{"compound": "non-crystalline Ga2O3", "system": "Ga atom (neighbours O at 1.81, 1.86, 1.93 and 1.98 Å; nearest metal Ga at 2.94 Å; 4.92 Å from the defect) at an O vacancy (charge +1; the missing O was bonded to 3 Ga; nearest metals Ga at 1.8 Å, Ga at 1.8 Å, Ga at 1.9 Å, Ga at 3.4 Å and Ga at 3.5 Å)", "method": "HSE06 on r²SCAN geometries", "remark": "not checked against measurements; a learned potential made the glass; this method's Ga and In couplings were 30 to 70% too small in two measured radicals; the isotropic part lacks core polarization; this form is never the stable one in HSE06", "isotropic ⁶⁹Ga hyperfine interaction A_iso [MHz]": 35.0, "smallest-magnitude principal value of the ⁶⁹Ga hyperfine tensor [MHz]": 32.9, "gallium-69 principal hyperfine parameter A of intermediate magnitude [MHz]": 33.1, "largest-magnitude principal value of the ⁶⁹Ga hyperfine tensor [MHz]": 39.2}
{"compound": "non-crystalline In-Ga oxide of metal composition In:Ga = 1:1", "system": "Ga atom (neighbours O at 1.84, 1.86, 1.91 and 1.93 Å; nearest metal Ga at 3.23 Å; 4.41 Å from the defect) at an O vacancy (charge +1; the missing O was bonded to 3 In and 1 Ga; nearest metals Ga at 1.8 Å, In at 2.3 Å, In at 2.6 Å, In at 2.7 Å and Ga at 3.6 Å)", "method": "DFT-r2SCAN", "remark": "not checked against measurements; a learned potential made the glass; this method's Ga and In couplings were 30 to 70% too small in two measured radicals; the isotropic part lacks core polarization; this form is never the stable one in HSE06", "isotropic ⁶⁹Ga hyperfine interaction A_iso [MHz]": 101, "smallest-magnitude principal value of the ⁶⁹Ga hyperfine tensor [MHz]": 97.0, "gallium-69 principal hyperfine parameter A of intermediate magnitude [MHz]": 97.0, "largest-magnitude principal value of the ⁶⁹Ga hyperfine tensor [MHz]": 108}
{"compound": "amorphous InGaZnO4 (cooled at 270 K/ps)", "system": "Ga atom (neighbours O at 1.84, 1.86, 1.87 and 1.88 Å; nearest metal Zn at 2.97 Å; 4.47 Å from the defect) at an O vacancy (charge +1; the missing O was bonded to 1 Ga and 2 Zn; nearest metals Ga at 1.6 Å, Zn at 2.0 Å, Zn at 2.4 Å, Ga at 2.7 Å and Ga at 2.7 Å)", "method": "LAK on r²SCAN geometries", "remark": "not checked against measurements; a learned potential made the glass; the isotropic part lacks core polarization; this form is never the stable one in HSE06", "isotropic ⁶⁹Ga hyperfine interaction A_iso [MHz]": 78.4, "smallest-magnitude principal value of the ⁶⁹Ga hyperfine tensor [MHz]": 74.9, "gallium-69 principal hyperfine parameter A of intermediate magnitude [MHz]": 75.6, "largest-magnitude principal value of the ⁶⁹Ga hyperfine tensor [MHz]": 84.8}
{"compound": "non-crystalline Ga-Zn oxide of metal composition Ga:Zn = 2:1", "system": "Ga atom (neighbours O at 1.83, 1.85, 1.87 and 1.88 Å; nearest metal Ga at 3.03 Å; 4.53 Å from the defect) at an O vacancy (charge +1; the missing O was bonded to 2 Ga and 1 Zn; nearest metals Ga at 1.7 Å, Ga at 1.8 Å, Zn at 2.2 Å, Zn at 3.0 Å and Ga at 3.0 Å)", "method": "DFT-r2SCAN", "remark": "not checked against measurements; a learned potential made the glass; this method's Ga and In couplings were 30 to 70% too small in two measured radicals; the isotropic part lacks core polarization; this form is never the stable one in HSE06", "isotropic ⁶⁹Ga hyperfine interaction A_iso [MHz]": 59.0, "smallest-magnitude principal value of the ⁶⁹Ga hyperfine tensor [MHz]": 56.2, "gallium-69 principal hyperfine parameter A of intermediate magnitude [MHz]": 56.6, "largest-magnitude principal value of the ⁶⁹Ga hyperfine tensor [MHz]": 64.1}
{"compound": "amorphous multicomponent oxide with In, Ga and Zn cations in a mole ratio of 1:3:2", "system": "Ga atom (neighbours O at 1.81, 1.82, 1.89 and 1.93 Å; nearest metal Ga at 2.98 Å; 4.7 Å from the defect) at an O vacancy (charge +1; the missing O was bonded to 2 Ga and 1 Zn; nearest metals Ga at 1.8 Å, Ga at 1.9 Å, Zn at 2.7 Å, Ga at 3.5 Å and Zn at 3.6 Å)", "method": "DFT-r2SCAN", "remark": "not checked against measurements; a learned potential made the glass; this method's Ga and In couplings were 30 to 70% too small in two measured radicals; the isotropic part lacks core polarization; this form is never the stable one in HSE06", "isotropic ⁶⁹Ga hyperfine interaction A_iso [MHz]": 27.4, "smallest-magnitude principal value of the ⁶⁹Ga hyperfine tensor [MHz]": 25.2, "gallium-69 principal hyperfine parameter A of intermediate magnitude [MHz]": 25.8, "largest-magnitude principal value of the ⁶⁹Ga hyperfine tensor [MHz]": 31.2}
{"compound": "non-crystalline Ga-Zn oxide of metal composition Ga:Zn = 5:1", "system": "Ga atom (neighbours O at 1.81, 1.84, 1.86 and 1.94 Å; nearest metal Ga at 3.06 Å; 3.1 Å from the defect) at an O vacancy (charge +1; the missing O was bonded to 2 Ga and 2 Zn; nearest metals Ga at 2.0 Å, Ga at 2.1 Å, Zn at 2.5 Å, Zn at 2.7 Å and Ga at 3.1 Å)", "method": "LAK on r²SCAN geometries", "remark": "not checked against measurements; a learned potential made the glass; the isotropic part lacks core polarization; this form is never the stable one in HSE06", "isotropic ⁶⁹Ga hyperfine interaction A_iso [MHz]": 123, "smallest-magnitude principal value of the ⁶⁹Ga hyperfine tensor [MHz]": 120, "gallium-69 principal hyperfine parameter A of intermediate magnitude [MHz]": 120, "largest-magnitude principal value of the ⁶⁹Ga hyperfine tensor [MHz]": 128}
{"compound": "non-crystalline In-Ga oxide of metal composition In:Ga = 1:5", "system": "Ga atom (neighbours O at 1.83, 1.84, 1.85 and 1.86 Å; nearest metal Ga at 3.01 Å; 6.86 Å from the defect) at an O vacancy holding one H (charge 0; as H on metal; the missing O was bonded to 1 In and 2 Ga; nearest metals Ga at 1.8 Å, In at 2.1 Å, Ga at 2.7 Å, Ga at 3.5 Å and Ga at 3.6 Å)", "method": "LAK on r²SCAN geometries", "remark": "not checked against measurements; a learned potential made the glass; it may ionize in a larger cell; the isotropic part lacks core polarization; this form is never the stable one in HSE06", "isotropic ⁶⁹Ga hyperfine interaction A_iso [MHz]": 248, "smallest-magnitude principal value of the ⁶⁹Ga hyperfine tensor [MHz]": 243, "gallium-69 principal hyperfine parameter A of intermediate magnitude [MHz]": 244, "largest-magnitude principal value of the ⁶⁹Ga hyperfine tensor [MHz]": 256}
{"compound": "amorphous multicomponent oxide with In, Ga and Zn cations in a mole ratio of 1:3:6", "system": "Ga atom (neighbours O at 1.88, 1.90 and 1.90 Å; H at 2.13 Å; nearest metal Zn at 2.72 Å; 1.7 Å from the defect) with the most spin in its sphere at an O vacancy holding one H (charge 0; as H on metal; the missing O was bonded to 1 Ga and 2 Zn; nearest metals Ga at 1.7 Å, Zn at 1.8 Å, Zn at 2.2 Å, Zn at 2.6 Å and Ga at 3.2 Å)", "method": "LAK on r²SCAN geometries", "remark": "not checked against measurements; a learned potential made the glass; the isotropic part lacks core polarization; this form is never the stable one in HSE06", "isotropic ⁶⁹Ga hyperfine interaction A_iso [MHz]": 2396, "smallest-magnitude principal value of the ⁶⁹Ga hyperfine tensor [MHz]": 2325, "gallium-69 principal hyperfine parameter A of intermediate magnitude [MHz]": 2327, "largest-magnitude principal value of the ⁶⁹Ga hyperfine tensor [MHz]": 2535}
{"compound": "amorphous multicomponent oxide with In, Ga and Zn cations in a mole ratio of 1:1:2", "system": "Ga atom (neighbours O at 1.80, 1.85 and 1.87 Å; nearest metal Zn at 2.79 Å; 1.86 Å from the defect) with the most spin in its sphere at an O vacancy (charge +1; the missing O was bonded to 2 In, 1 Ga and 1 Zn; nearest metals Ga at 1.9 Å, In at 2.1 Å, Zn at 2.5 Å, In at 2.7 Å and Ga at 3.0 Å)", "method": "HSE06 on r²SCAN geometries", "remark": "not checked against measurements; a learned potential made the glass; this method's Ga and In couplings were 30 to 70% too small in two measured radicals; the isotropic part lacks core polarization; this form is never the stable one in HSE06", "isotropic ⁶⁹Ga hyperfine interaction A_iso [MHz]": 1026, "smallest-magnitude principal value of the ⁶⁹Ga hyperfine tensor [MHz]": 976, "gallium-69 principal hyperfine parameter A of intermediate magnitude [MHz]": 978, "largest-magnitude principal value of the ⁶⁹Ga hyperfine tensor [MHz]": 1125}
{"compound": "non-crystalline Ga-Zn oxide of metal composition Ga:Zn = 1:1", "system": "Ga atom (neighbours O at 1.84, 1.85, 1.86 and 1.89 Å; nearest metal Zn at 3.18 Å; 4.83 Å from the defect) at an O vacancy (charge +1; the missing O was bonded to 1 Ga and 3 Zn; nearest metals Ga at 1.8 Å, Zn at 2.1 Å, Zn at 2.7 Å, Ga at 2.8 Å and Zn at 3.1 Å)", "method": "HSE06 on r²SCAN geometries", "remark": "not checked against measurements; a learned potential made the glass; this method's Ga and In couplings were 30 to 70% too small in two measured radicals; the isotropic part lacks core polarization; this form is never the stable one in HSE06", "isotropic ⁶⁹Ga hyperfine interaction A_iso [MHz]": 81.2, "smallest-magnitude principal value of the ⁶⁹Ga hyperfine tensor [MHz]": 77.2, "gallium-69 principal hyperfine parameter A of intermediate magnitude [MHz]": 77.7, "largest-magnitude principal value of the ⁶⁹Ga hyperfine tensor [MHz]": 88.7}
{"compound": "amorphous multicomponent oxide with In, Ga and Zn cations in a mole ratio of 1:2:1", "system": "Ga atom (neighbours O at 1.84, 1.91 and 1.96 Å; nearest metal Zn at 2.84 Å; 1.71 Å from the defect) with the most spin in its sphere at an O vacancy (charge +1; the missing O was bonded to 1 In and 2 Ga; nearest metals Ga at 1.7 Å, In at 2.7 Å, Ga at 2.9 Å, Ga at 3.0 Å and Zn at 3.1 Å)", "method": "LAK on r²SCAN geometries", "remark": "not checked against measurements; a learned potential made the glass; the isotropic part lacks core polarization; this form is never the stable one in HSE06", "isotropic ⁶⁹Ga hyperfine interaction A_iso [MHz]": 3712, "smallest-magnitude principal value of the ⁶⁹Ga hyperfine tensor [MHz]": 3628, "gallium-69 principal hyperfine parameter A of intermediate magnitude [MHz]": 3629, "largest-magnitude principal value of the ⁶⁹Ga hyperfine tensor [MHz]": 3879}